Computed values

## SrAgSeCl [P4/nmm, no. 129]
LDA results
hole effective mass m<sub>h</sub>* harmonically averaged over directions: 0.555 m_e

## Na2FeO2 [P-3m1]
PBEsol+SOC results
remark: not the ground state
net magnetic moment μ: 0.93 μB per atom

## PdCuSc<sub>2</sub> [Fm-3m, no. 225]
HSE06 results
remark: doubtful: it includes the strain energy of another functional's geometry
ΔH<sub>f</sub>: -0.67 eV/atom

## MoRuGe [P-6m2, no. 187]
r2SCAN results
ρ<sub>calc</sub>: 10.30 g/cm^3
average distance from each atom to its closest neighbor: 2.563 Å
cell parameter a: 4.229 Å
length of lattice vector c: 2.806 Å
avg. NN distance at the Mo site (14 neighbors): 2.815 Å

## Sr<sub>2</sub>IrAuC [P4/mmm, no. 123]
PBEsol results
minimum optical phonon frequency ω<sub>min</sub> at the Γ point (imaginary modes negative): 20.87 cm⁻¹
phonon contribution to the basal-plane electrical resistivity at room temperature: 40.00 μΩ·cm
phonon contribution to the c-axis resistivity at room temperature: 6.508 μΩ·cm
electron-phonon coupling constant λ: 0.230
conduction-electron mean free path at room temperature: 12.35 nm

## In7As2P5 [R3m]
LDA results
remark: doubtful: it includes the strain energy of another functional's geometry
ΔH<sub>f</sub>: -0.21 eV/atom

## RuSn<sub>2</sub> [I4/mcm, no. 140], under biaxial strain of +1% in the (110) plane
PET-OMAD-S (machine-learned potential) results
remark: without LO-TO splitting
highest-frequency Γ mode without LO–TO splitting: 227 cm⁻¹

## MgCd<sub>2</sub>HgTe<sub>4</sub> [Pm, no. 6]
PBEsol+SOC results
calculated direct band gap: 0.179 eV

## Ca2NbO3 [C2/m]
PBEsol results
remark: doubtful: a missing or small moment may come from starting with too little spin, or none
electronic DOS in a window of about ±0.4 eV centered on the Fermi energy: 0.251 states/eV per atom

## AgPSe [Pnma, no. 62]
PET-MAD-S 1.6 (machine-learned potential) results
G<sub>VRH</sub>: 12.02 GPa
Young's modulus (Voigt–Reuss–Hill average): 33.31 GPa
VRH Poisson's ratio: 0.386
isotropic aggregate V<sub>P</sub>: 3.505 km s⁻¹
transverse sound velocity v<sub>t</sub> of the polycrystalline aggregate: 1.512 km s⁻¹
θ<sub>D</sub> from the mean sound velocity: 179.0 K

## Zr<sub>2</sub>MoRu [Fm-3m, no. 225]
r2SCAN results
volume: 17.8 Å³/atom

## TiRhGe [P-62m, no. 189]
r2SCAN results
volume: 15.1 Å³/atom

## Cd5SSe2Te2 [I4mm]
LDA+SOC results
volume: 23.0 Å³/atom

## Co4AlIn2Ge [Pmmm], +4.5% biaxial strain in the (001) plane, other dimensions held
optB88-vdW results
electronic DOS in a window of about ±0.2 eV centered on the Fermi energy: 0.558 states/eV per atom
electron spin polarization in an energy window around E<sub>F</sub>: 23.20 %
largest atomic spin magnetic moment: 0.683 Bohr magnetons

## Sc3LiAl2 [P4/mmm]
PBEsol results
remark: without LO-TO splitting
highest-frequency Γ mode without LO–TO splitting: 342 cm⁻¹

## Ba<sub>2</sub>SrSO<sub>6</sub> [Fm-3m, no. 225]
PET-OMAD-S (machine-learned potential) results
isotropic aggregate V<sub>P</sub>: 5.838 km s⁻¹
transverse sound velocity v<sub>t</sub> of the polycrystalline aggregate: 3.266 km s⁻¹
θ<sub>D</sub> from the mean sound velocity: 454.7 K

## ZnV<sub>2</sub>N<sub>4</sub> [Fd-3m, no. 227], constrained to the ZnTa<sub>2</sub>N<sub>4</sub> lattice
r2SCAN results
average distance from each atom to its closest neighbor: 2.066 Å
avg. NN distance at the V site (6 neighbors): 2.057 Å

## Ba2ZnWO6 [Fm-3m]
HSE06 results
minimum optical phonon frequency ω<sub>min</sub> at the Γ point (imaginary modes negative): 115.9 cm⁻¹

## RbO2Cl [Cmcm]
r2SCAN results
total (electronic + ionic) dielectric constant: 5.5

## TiRu<sub>2</sub>IrAl<sub>2</sub> [Cmmm, no. 65]
PET-OMat-S (machine-learned potential) results
volume: 14.0 Å³/atom

## MgHg<sub>3</sub>S<sub>4</sub> [P3m1, no. 156]
HSE06 results
minimum optical phonon frequency ω<sub>min</sub> at the Γ point (imaginary modes negative): 24.46 cm⁻¹

## Cu5S2SeTe2 [R3m]
r2SCAN+D3(BJ)-ATM results
ΔH<sub>f</sub>: -0.15 eV/atom

## In3GaSbAs3 [Amm2]
SevenNet-0 (machine-learned potential) results
minimum optical phonon frequency ω<sub>min</sub> at the Γ point (imaginary modes negative): 46.67 cm⁻¹

## strontium carbonate (SrCO<sub>3</sub>) [R3m, no. 160], under biaxial strain of -1.5% in the (11-20) plane
mBJ results
calculated E<sub>gap</sub>: 6.99 eV